DFT results

Compound, Functional, Remark, log10 of the desorption rate constant in s⁻¹ at 200 °C, log10 of the desorption rate constant in s⁻¹ at 300 °C, log10 of the desorption rate constant in s⁻¹ at 400 °C
HN(CH3)2 adsorbed on Si-terminated NbSi2(10-12), detailed balance with unit sticking on optB88-vdW//rev-vdW-DF2, the same calculation in rev-vdW-DF2 missed its lab check on binding energies, 5.2, 7.1, 8.5
HCHO adsorbed on the Ru(0001) surface, detailed balance with unit sticking on RPBE//rev-vdW-DF2, the same calculation in rev-vdW-DF2 missed its lab check on binding energies, 11.7, 12.6, 13.2
SiF3CH3 adsorbed on Si-terminated C49-TiSi2(021) (axes a < c < b), detailed balance with unit sticking on optB88-vdW//rev-vdW-DF2, the same calculation in rev-vdW-DF2 missed its lab check on binding energies, 12.1, 12.6, 12.9
SiH4 adsorbed on the Mo(111) surface, detailed balance with unit sticking on RPBE//rev-vdW-DF2, "the same calculation in rev-vdW-DF2 missed its lab check on binding energies; some starts fell apart, so it may be short-lived", 5.9, 7.5, 8.5
C2H2 on the Hf/N-terminated (100) surface of HfN, detailed balance with unit sticking on optB88-vdW//rev-vdW-DF2, the same calculation in rev-vdW-DF2 missed its lab check on binding energies; the program warned about an electronic state, -4.2, -0.6, 1.9
CH3OH on (010)-oriented ScSi with a mixed Sc/Si terminating layer (crystal axes chosen so that c < a < b), detailed balance with unit sticking on rev-vdW-DF2, this method missed its lab check on binding energies; the program warned about an electronic state, 6.3, 7.9, 9.0
adsorbed AlCl on Al-terminated Al3Ta(110), detailed balance with unit sticking on RPBE//rev-vdW-DF2, "the same calculation in rev-vdW-DF2 missed its lab check on binding energies; some starts fell apart, so it may be short-lived", 4.2, 6.2, 7.6
adsorbed SiCl3OH on Si-terminated Mo3Si(110), detailed balance with unit sticking on optB88-vdW//rev-vdW-DF2, the same calculation in rev-vdW-DF2 missed its lab check on binding energies, 10.5, 11.5, 12.3
H2O adsorbed on the Rh(211) surface, detailed balance with unit sticking on RPBE//rev-vdW-DF2, the same calculation in rev-vdW-DF2 missed its lab check on binding energies, 12.8, 13.0, 13.2
AlF2I on the Al/Rh-terminated (110) surface of RhAl, detailed balance with unit sticking on RPBE//rev-vdW-DF2, "the same calculation in rev-vdW-DF2 missed its lab check on binding energies; a pose with a barely broken bond is lower; some starts fell apart, so it may be short-lived", 5.1, 7.3, 8.8
Mo/N-terminated β-Mo2N(001) with adsorbed MoOCl, detailed balance with unit sticking on rev-vdW-DF2, this method missed its lab check on binding energies, -43.6, -32.7, -25.1
atomic I adsorbed on Si-terminated MnP-type RhSi(011) (axes b < a < c), detailed balance with unit sticking on r2SCAN+rVV10//rev-vdW-DF2, the same calculation in rev-vdW-DF2 missed its lab check on binding energies, -13.3, -8.5, -5.2